Calculated properties

Q: What does HSE06 with spin-orbit coupling where it matters, at 300 K give for In3AlP4 (I-42m)?
A: The hole density-of-states effective mass (HSE06) is 0.75 m_e.

Q: What does HSE06 with spin-orbit coupling where it matters, at 300 K give for HgZn2Te2S (#36)?
A: The hole density-of-states effective mass (HSE06) is 0.41 m_e.

Task: estimate the HSE06 with spin-orbit coupling where it matters, at 300 K result for Ag2CdSnTe3S (#8).
Answer: hole density-of-states effective mass (HSE06) 0.41 m_e

Task: estimate the HSE06 with spin-orbit coupling where it matters, at 300 K result for SrBe2N2 (I4/mcm).
Answer: hole density-of-states effective mass (HSE06) 6.15 m_e